[SOGGA] δ-Sb2Te, As atom occupying a Sb lattice site (AsSb) (site 1 of 3), 1 out of 24 (remark: doubtful: it includes the strain energy of another functional's geometry): substitution energy = 0.1 eV
[WC] intermetallic TiMo (010) surface in #59, 4.7 Å thick film: density of states within about 0.2 eV of the Fermi level = 1.144 states/eV per atom
[HSE06] LiCrSe2 (lithium chromium selenide) in #166: net moment = 0.8 μB per atom
[PBEsol] KNaAuAsO4 in I-4: energy of formation = -1.2 eV per atom
[r2SCAN] Sr3GeO5 in #140, In atom occupying a Ge lattice site (InGe), 1 out of 4: net spin moment of the cell = 1 μB, largest spin moment on one atom = 0.232 μB
[PBEsol] MnCo5Ga6 in Immm, neutral Mn-on-Co antisite (site 2 of 3), 24-atom cell, from the pure elements (remark: doubtful): defect formation energy = 0.7 eV
[HSEsol] intermetallic SrRhGa3 (100) surface in #107, 8.7 Å thick film: work function = 3.4 eV
[DD-r2SCANH] LuSi2NbO8 in #82, neutral missing Si atom (VSi) (site 2 of 2), supercell size: 48 atoms (remark: doubtful): calculated widest gap near the Fermi level = 3.538 eV
[TM] intermetallic SrMgPt2Sn in #119: density of states within about 0.2 eV of the Fermi level = 0.450 states/eV per atom
[PBEsol] Y2MnAsO8 in I-4m2, neutral O vacancy (next to 1 As), 36-atom cell: net spin moment of the cell = 6 μB, largest spin moment on one atom = 1.436 μB
[r2SCAN] Al6PAs5 (100) surface in #5, 17.9 Å thick film: electron affinity = 4.3 eV
[AM05] intermetallic Fe5Co7 in #156, Ir atom occupying a Co lattice site (IrCo) (site 7 of 7), x_Ir = 14.3% (remark: doubtful): density of states within about 0.4 eV of the Fermi level = 1.373 states/eV per atom, spin polarisation near the Fermi level = -16.93 %, net spin moment of the cell = 15.29 μB, largest spin moment on one atom = 2.391 μB
[HSE12s] Au5Zn4Ge (gold zinc germanide) in #123, (101) surface, 12.5 Å thick film: work function = 4.4 eV
[r2SCAN+rVV10] Rb2PdSSe in #44 (remark: doubtful): hole mass (harmonic mean over directions) = 1.567 m_e
[r2SCAN] Ag2CdGeSeTe3 in #40: volume = 31 Å³ per atom
[PBEsol] Zr2RuPt3Si4 (zirconium ruthenium platinum silicide) in #115, neutral missing Pt atom (VPt) (5-fold site), supercell size: 30 atoms: density of states within about 0.4 eV of the Fermi level = 0.339 states/eV per atom